Computed values

| Formula | Space group | System | Theory | Remark | Result |
|---|---|---|---|---|---|
| Rb2KTaNb2O9 | P3m1 | - | MACE-MPA-0 (machine-learned potential) | - | formation energy -2.61 eV per atom |
| Rh-Pt compound RhPt4 | R-3m | - | HSE06 | doubtful: it includes the strain energy of another functional's geometry | formation energy 0.00 eV per atom |
| InAlBSb3 | Cm | (010) facet, d_slab = 8.3 Å | r²SCAN | - | electron affinity 4.33 eV |
| Sr2Pb | Pnma | - | vdW-DF3-opt2 | doubtful: it includes the strain energy of another functional's geometry | formation energy -0.60 eV per atom |
| Ta4CS5 | C2/m | - | PET-OMAD-S (machine-learned potential) | without LO-TO splitting | highest zone-center phonon frequency 757 cm⁻¹ |
| Nb2AuC | R3m | (11-20) surface, 9.4 Å film | PBEsol | - | surface energy 2.48 J/m² |
| barium indium vanadium fluoride BaInVF6 | P3m1 | neutral native Ba interstitial, supercell of 27 atoms | HSE06 | - | theoretical widest gap near the Fermi level 2.167 eV; theoretical gap between filled and empty levels 0.176 eV; net spin moment of the cell 8 μB; largest spin moment on one atom 2.265 μB |
| barium lead strontium oxide Ba2PbSrO4 | Cmmm | - | r2SCAN+rVV10 | - | mean electron effective mass 0.59 electron masses |
| Y-Ga-Al compound Y6Ga2Al | P-62m | - | r2SCAN+SOC | - | formation energy -0.43 eV per atom |
| YScSb | P4/nmm | (100) surface, 10.7 Å film | LDA | - | work function 3.69 eV |
| scandium zirconium titanium phosphide ScZrTi2P2 | I4mm | (100) facet, d_slab = 3.7 Å | N12 | - | work function 3.21 eV |
| calcium copper fluoride CaCuF5 | P-1 | Eu-for-Ca substitution, 1 out of 4 | PBEsol | not the ground state | mean distance from the doped site to its 7 nearest neighbours 2.277 Å |
| Sc-Rh-Al compound Sc3Rh2Al | P4/mmm | neutral Rh monovacancy, supercell of 24 atoms | HSE06 | - | density of states within about 0.4 eV of the Fermi level 0.418 states/eV per atom |
| Sc-Ag compound ScAg8 | I4/mmm | (100) facet, d_slab = 8.6 Å | optB88-vdW | - | work function 4.60 eV |
| Mg2Cd5Se2Te5 | Cm | neutral antisite Se on the Cd sublattice (site 4 of 5), vs. pure elements, 42 atoms/cell | HSE06 | doubtful: it includes the strain energy of another functional's geometry | formation energy 2.59 eV |
| Cu2ZnSiSSe3 | Cm | (010) facet, d_slab = 7.7 Å | HSEsol | - | ionization potential 6.14 eV |